* bare monoclinic HfO2(001), Cl atom (in Cl4Ta; bonded to Ta, and to Hf of the surface; one of 2 alike) of reacted TaCl5 (split into Cl4Ta (on Hf and O) and Cl (on Hf)), coverage 0.95 per nm²: r2SCAN+rVV10 (remark: the surface is metastable, as it has a lower form; other products may be lower) r(Cl-Ta) 2.48 Å, interatomic distance of the Cl-Hf bond (adsorbate to substrate) 2.57 Å, vertical position with respect to the top non-H surface atom prior to adsorption 1.8 Å